First-principles data

W substituting for Ru at the coincidence interface of RuAl(110) with Ta-terminated WC-type TaN(0001), one solute per 1.51 nm² of interface, lattice-matched at 6:10 surface cells with a 24.7° twist, mismatch strain of 1.6% and -0.5% taken up by TaN
functional: RPBE
remark: not checked against measurements; an idealized interface, with no sites tried inside the TaN
segregation energy at the most stable site, relative to a substitutional site in bulk RuAl (negative = favorable segregation): -0.07 eV

Ti_Ru at the Σ5 (210)[001] STGB of CsCl-type RuAl, solute coverage of one atom per 1.19 nm²
functional: PBEsol
remark: not checked against measurements
segregation energy at the most stable site, relative to a substitutional site in bulk RuAl (negative = favorable segregation): -1.91 eV

Ti substituting for Ru at the coincidence interface of RuAl(110) with N-terminated TiN(111), substituting on the most compressed Ru site, one solute atom per 1.64 nm², matched at 13:21 surface cells, rotated by 11.3°, TiN strained by 1.7% and -1.2%
functional: r2SCAN
remark: not checked against measurements; an idealized interface, with no sites tried inside the TiN
solute segregation energy, referenced to a substitutional site in bulk RuAl (negative values favour segregation): -1.68 eV